Computed values

compound & case & functional & remark & result \\
\hline
As-vacancy defect close to the Al$_2$O$_3$-on-InAs(001) interface (InAs termination: In) & 2.0 Å into the InAs from interface 1, the upper cation-terminated (001) face of InAs against Al2O3, at a site bonded to 4 In, Fermi level at the VBM of InAs, against grey As & DFT (r2SCAN) & one site in one model; includes a wider rearrangement of the stack; not checked against measurements & formation energy (charge -2) 4.18 eV \\
NH2NH adsorbed on Rh(211) precovered with 1.7 (Cp) per nm² & 1.78 nm² cell & rev-vdW-DF2 & this method missed its lab check on clean surfaces; the search may have missed a lower arrangement of the layer & formation energy (against NH3(g) and H2(g)) 0.55 eV \\
interstitial fluorine in amorphous indium gallium zinc oxide (In:Ga:Zn = 2:1:1) & site where it relaxes to a fluoride ion in charge state -1, F coordinated to two In atoms at 2.22 and 2.23 Å, E$_F$ at the CBM, relative to ½F$_2$ & DFT (r2SCAN) & a learned potential made the glass; not checked against measurements; one site in one model & formation energy (charge -1) -3.20 eV \\
Zr(cyclo[CCHCHCHCH])Cp adsorbed on Al-terminated D023-ZrAl3(110) & - & RPBE//rev-vdW-DF2 & the same calculation in rev-vdW-DF2 missed its lab check; an adsorbate's ring lies on the surface, and has nearly left its metal & formation energy (against Zr(s), CH4(g) and H2(g)) 11.15 eV \\
interstitial C near the nitrided SiO$_2$/4H-SiC(11$\bar{2}$0) interface & 5.3 Å into the amorphous SiO2 from interface 2, bonded to 1 O + 1 Si at charge +2, bonded to 1 O + 2 Si at charge -1, Fermi level at the VBM of 4H-SiC, against graphite & DFT (r2SCAN) & one site in one model; includes a wider rearrangement of the stack; not checked against measurements & formation energy (charge +2) 4.81 eV; formation energy (charge +1) 4.47 eV; formation energy (charge 0) 4.34 eV; formation energy (charge -1) 7.22 eV \\
AlH(acac) fragment on mixed-terminated (Al/Ru) RuAl(110) & acac: acetylacetonate & RPBE//rev-vdW-DF2 & the same calculation in rev-vdW-DF2 missed its lab check & formation energy (against Al(s), CH4(g), H2O(g) and H2(g)) 3.02 eV \\
OOH on Ru(0001) with 2.9 preadsorbed CH$_2$CHCH$_2$ per nm² & surface cell area 1.02 nm² & optB88-vdW//rev-vdW-DF2 & the same calculation in rev-vdW-DF2 missed its lab check on clean surfaces; an adsorbed state may be short-lived & formation energy (against H2O(g) and H2(g)) 2.85 eV \\
atomic H adsorbed on Co/Si-terminated CoSi(100) precovered with 3.4 CH2CHCH2 per nm² & 1.17 nm² cell & rev-vdW-DF2 & this method missed its lab check on clean surfaces & formation energy (against H2(g)) -0.19 eV; change in adsorption energy from the clean surface (positive if weaker) 0.03 eV \\
nitrogen substituting for oxygen in amorphous gallium zinc oxide with Ga:Zn = 1:1 & O site, pre-defect bonds 1.85/1.89 Å to Ga and 1.97 Å to Zn, E$_F$ = E$_C$, vs. ½N$_2$ and ½O$_2$ & HISS & a learned potential made the glass; not checked against measurements, and a related check on crystals missed; a single hole may be bound too weakly; one site in one model & formation energy (charge 0) 4.76 eV \\
CCHCHCC adsorbed on Al/Cu-terminated η2-CuAl(001) (axes b < c < a) & - & rev-vdW-DF2 & this method missed its lab check & formation energy (against CH4(g) and H2(g)) 7.30 eV \\
Ir(CH$_2$CCH$_2$)(CO)$_3$ on Ir(111) with 6.2 preadsorbed CH$_3$C per nm² & surface cell area 1.61 nm² & r2SCAN+rVV10//rev-vdW-DF2 & the same calculation in rev-vdW-DF2 missed its lab check on clean surfaces; an adsorbed state may be short-lived & formation energy (against Ir(s), CH4(g), H2O(g) and H2(g)) 8.69 eV; change in adsorption energy from the clean surface (positive if weaker) 2.06 eV \\
C occupying one Si site near the interface between (0001)-oriented 4H-SiC and its Al$_2$O$_3$ overlayer & 0.6 Å into the 4H-SiC from interface 2, the C face, (000-1), of 4H-SiC against Al2O3, at a site bonded to 4 C, Fermi level at the VBM of 4H-SiC, against graphite and Si & DFT (r2SCAN) & one site in one model; includes a wider rearrangement of the stack; not checked against measurements & formation energy (charge +2) 1.65 eV; formation energy (charge +1) 2.79 eV; formation energy (charge 0) 4.21 eV; formation energy (charge -1) 4.84 eV \\
SiHI$_2$* on Ni/Si-terminated NiSi(111) bearing 0.6 pre-adsorbed 1,4-diisopropyl-1,4-diazabutadiene (iPr-dad) molecules per nm² & 1.54 nm² cell, iPr-dad: 1,4-diisopropyl-1,4-diazabutadiene & optB88-vdW//rev-vdW-DF2 & the same calculation in rev-vdW-DF2 missed its lab check on clean surfaces & formation energy (against HI(g), SiH4(g) and H2(g)) -2.91 eV \\
interstitial O in amorphous In-Ga-Zn oxide (In:Ga:Zn = 2:1:2) & at a site where it rests at charge 0 as a peroxide ion, with O bonded to Zn at 2.10 Å, In at 2.20 Å, In at 2.23 Å, and O bonded to In at 2.30 Å, In at 2.41 Å, In at 2.44 Å, Fermi level at the conduction band minimum, against ½O2 & HISS & a learned potential made the glass; not checked against measurements, and a related check on crystals missed; one site in one model & formation energy (charge 0) 1.10 eV; formation energy (charge -2) -1.59 eV \\
SiCl/Si-covered δ-Ni$_2$Si(100) (b < a < c, Ni-terminated, 15.3 Si/nm²) & surface cell area 1.05 nm² & rev-vdW-DF2 & this method missed its lab check on clean surfaces; the surface itself rearranges & formation energy (against SiH4(g), HCl(g) and H2(g)) -1.11 eV; change in adsorption energy from the clean surface (positive if weaker) 0.64 eV \\
Si monovacancy near the interface between Si$_3$N$_4$ and Si(111) & interface 1, 3.7 Å deep in Si, site with Si coordination number 4, μ$_e$ at the VBM of Si, Si as the atomic reservoir & HISS & one site in one model; not checked against measurements & formation energy (charge +2) 2.27 eV \\